Crystal	System	Theory	Remark	Adsorption energy for molecular (undissociated) adsorption, negative if favorable [eV]
bare W(110)	bis(tert-butylimido)bis(dimethylamido)molybdenum adsorbed on a full inhibitor layer of bis(dimethylamino)dimethylsilane (bound by SiMe2(NMe2)2 → SiC4H12N* + C2H6N*; 1.3 per nm²), 1.48 nm² cell	rev-vdW-DF2//r²SCAN+rVV10	not checked against measurements	-0.65
bare Cu(111)	(diisopropylamino)silane adsorbed on a full inhibitor layer of aniline (bound by aniline → C6H6N* + ½ H2; 5.4 per nm²), 1.48 nm² cell	rev-vdW-DF2//r²SCAN+rVV10	not checked against measurements	-0.40